Crystal, Space group, Case, Theory, Result
Pd3Sn, Pm-3m, in the Ni3Sn lattice, LDA, DOS within ~0.2 eV of EF 0.265 states/eV per atom; mean magnitude of the group velocity on the Fermi surface 3.474 10⁵ m/s
IrO2 (iridium(IV) oxide), P4_2/mnm, -, r²SCAN, DOS within ~0.2 eV of EF 0.472 states/eV per atom; orientationally averaged unscreened plasma frequency 3.920 eV; basal-plane Drude plasma energy ħω_p 4.248 eV; intraband plasma frequency ωp (E ∥ c) 3.165 eV; directionally averaged resistivity–mean free path product 11.96 10⁻¹⁶ Ω m²; ρ0λ within the basal plane 10.61 10⁻¹⁶ Ω m²